Computed values

When a C vacancy near the SiO2/4H-SiC(1-100) interface (0.2 Å into the 4H-SiC from interface 1, at a site bonded to 1 O + 3 Si) is calculated with HSE (remark: one site in one model; shallow levels aren't counted; the defect moves or rebonds away from this site; its rebonding leaves an atom further out short of a bond), the stable charge state q at E_F = E_V (4H-SiC) is 1 e and the stable charge state at the CBM of 4H-SiC is 0.00 e.